Ru(chd)(CO)3 adsorbed on Ru(0001) precovered with 1.3 chd per nm², 1.59 nm² cell, chd: 1,3-cyclohexadiene
functional: rev-vdW-DF2
remark: this method missed its lab check on clean surfaces; the search may have missed a lower arrangement of the layer
adsorption energy (negative if bound): -3.69 eV
change in adsorption energy from the clean surface (positive if weaker): 0.05 eV

aniline adsorbed on α-cristobalite SiO2(101) with 2.4 OSiMe3 and 2.4 OH per nm², coverage 0.61 per nm², intact
functional: RPA+rSE@PBEsol//r2SCAN+rVV10
remark: not checked against measurements; distant slab atoms move, so it may depend on the cell's size; one of several forms of this termination
adsorption energy (negative if bound): -0.82 eV

AlMe2Cl adsorbed on amorphous Si3N4 with 4.3 NH2 and 4.3 NH per nm², coverage 0.86 per nm², intact
functional: HSE06-D3//r2SCAN+rVV10
remark: not checked against measurements; one small patch, and a learned potential made the glass; counts from the monomer, though the vapour can be largely dimers; the surface is metastable, as it has a lower form
adsorption energy (negative if bound): -2.14 eV

atomic F adsorbed on Si(111), with one F on each top Si atom, coverage 0.87 per nm²
functional: RPBE-D3//r2SCAN+rVV10
remark: not checked against measurements; an idealized termination; a bond of the surface opens
adsorption energy (negative if bound): -3.26 eV
adsorption energy (against half a free F2 molecule): -2.28 eV

AlH(CH$_3$)Cl adsorbate on Al$_3$Ti(110), Al-terminated
functional: RPBE//rev-vdW-DF2
remark: the same calculation in rev-vdW-DF2 missed its lab check; some starts fell apart, so it may be short-lived
adsorption energy (negative if bound): -1.13 eV
formation energy (against Al(s), CH4(g), HCl(g) and H2(g)): -1.12 eV

pyridine adsorbed on hydroxylated monoclinic HfO2(-111), with 2.3 terminal OH, 2.3 bridging OH and 2.3 H2O per nm², coverage 0.76 per nm², intact
functional: RPBE-D3//r2SCAN+rVV10
remark: not checked against measurements
adsorption energy (negative if bound): -1.03 eV

atomic F adsorbed on bare Cu(110), coverage 0.93 per nm²
functional: RPBE
remark: the same calculation in r2SCAN+rVV10 missed its lab check
adsorption energy (negative if bound): -3.99 eV
adsorption energy (against half a free F2 molecule): -3.01 eV

CF2 adsorbed on a free monolayer of WSe2, coverage 0.66 per nm², intact
functional: HSE06-D3//r2SCAN+rVV10
remark: not checked against measurements
adsorption energy (negative if bound): -0.20 eV

B$_2$H$_6$ adsorbed on the clean β-Ga$_2$O$_3$(010) surface, coverage 0.73 per nm², intact
functional: RPBE-D3//r2SCAN+rVV10
remark: not checked against measurements; the surface is metastable, as it has a lower form; at best metastable, as a reacted form is lower in r2SCAN+rVV10
adsorption energy (negative if bound): -0.49 eV

PF$_3$ on CO-precovered Ir(111) (5.6 CO/nm²), 1.61 nm² cell
functional: rev-vdW-DF2
remark: this method missed its lab check on clean surfaces
adsorption energy (negative if bound): -1.83 eV

SiH$_3$N(C(CH$_3$)(NCH(CH$_3$)$_2$))(CH(CH$_3$)$_2$)/Co(0001) adsorption system
functional: r2SCAN+rVV10//rev-vdW-DF2
remark: the same calculation in rev-vdW-DF2 missed its lab check; some starts fell apart, so it may be short-lived
adsorption energy (negative if bound): -0.70 eV
formation energy (against CH4(g), NH3(g), SiH4(g) and H2(g)): 6.69 eV

CF$_2$ on bare C-type (bixbyite) Y$_2$O$_3$(111), coverage 0.52 per nm², intact
functional: HSE06-D3//r2SCAN+rVV10
remark: not checked against measurements; at best metastable, as a reacted form is lower in r2SCAN+rVV10
adsorption energy (negative if bound): -2.29 eV

AlH$_3$ on Al-terminated gamma-TiAl(110)
functional: r2SCAN+rVV10//rev-vdW-DF2
remark: the same calculation in rev-vdW-DF2 missed its lab check; the slab's lower magnetic state isn't used
adsorption energy (negative if bound): -2.29 eV
formation energy (against Al(s) and H2(g)): -0.74 eV

B2H6 adsorbed on hydroxylated monoclinic ZrO2(-111), with 4.5 bridging OH per nm², coverage 0.75 per nm², intact
functional: rev-vdW-DF2//r2SCAN+rVV10
remark: not checked against measurements; at best metastable, as a reacted form is lower in r2SCAN+rVV10
adsorption energy (negative if bound): -0.46 eV

CH$_3$ adsorbed on Cl-precovered Rh(111) with 6.0 Cl atoms per nm², 1.01 nm² cell
functional: RPBE//rev-vdW-DF2
remark: the same calculation in rev-vdW-DF2 missed its lab check on clean surfaces
adsorption energy (negative if bound): -1.40 eV
change in adsorption energy from the clean surface (positive if weaker): 0.02 eV

SnCl$_4$ adsorbed on the clean NiAl(110) surface, coverage 1.08 per nm², intact
functional: rev-vdW-DF2
remark: the same calculation in r2SCAN+rVV10 missed its lab check; partly dissociated, with a bond stretched by over 18%; at best metastable, as a reacted form is lower in r2SCAN+rVV10
adsorption energy (negative if bound): -3.40 eV

GaMe3 adsorbed on fluorinated α-Al2O3(0001), with 15.3 bridging F per nm², coverage 0.73 per nm², intact
functional: ωB97M-V//r2SCAN+rVV10
remark: not checked against measurements
adsorption energy (negative if bound): -0.42 eV

OH on the clean Ti-terminated TiN(111) surface, coverage 1.08 per nm², intact
functional: rev-vdW-DF2
remark: the same calculation in r2SCAN+rVV10 missed its lab check; at best metastable, as a reacted form is lower in r2SCAN+rVV10
adsorption energy (negative if bound): -5.78 eV

Pt(MeCp)Me3 adsorbed on Si0.5Ge0.5(100)-(2×1), with one Cl on each dimer atom, coverage 0.82 per nm², intact
functional: HSE06-D3//r2SCAN+rVV10
remark: not checked against measurements; one random arrangement of the alloy
adsorption energy (negative if bound): -0.57 eV

atomic H adsorbed on bare CoSi2(111), ending in a Si-Co-Si trilayer, coverage 0.91 per nm²
functional: vdW-DF2
remark: not checked against measurements
adsorption energy (negative if bound): -2.62 eV
adsorption energy (against half a free H2 molecule): -0.17 eV

CH2CO adsorbed on Mo(110)
functional: RPBE//rev-vdW-DF2
remark: the same calculation in rev-vdW-DF2 missed its lab check
adsorption energy (negative if bound): -1.85 eV
formation energy (against CH4(g), H2O(g) and H2(g)): 2.10 eV

ZrCl$_4$ adsorbate on a bare germanium (100) substrate, p(2×2) buckled-dimer surface, coverage 0.78 per nm², intact
functional: rev-vdW-DF2//r2SCAN+rVV10
remark: the same calculation in r2SCAN+rVV10 missed its lab check
adsorption energy (negative if bound): -0.99 eV

Si$_2$Cl$_6$ adsorbate on non-crystalline InGaZnO$_4$ with an areal density of 6.9 OH groups per nm², coverage 0.86 per nm², intact
functional: r2SCAN+rVV10
remark: not checked against measurements; one small patch, and a learned potential made the glass; the surface is metastable, as it has a lower form; at best metastable, as a reacted form is lower in r2SCAN+rVV10; a bond of the surface opens
adsorption energy (negative if bound): -1.66 eV

AlCl3 adsorbed on bare hexagonal La2O3(0001), coverage 0.83 per nm², intact
functional: rev-vdW-DF2//r2SCAN+rVV10
remark: not checked against measurements; counts from the monomer, though the vapour can be largely dimers
adsorption energy (negative if bound): -3.17 eV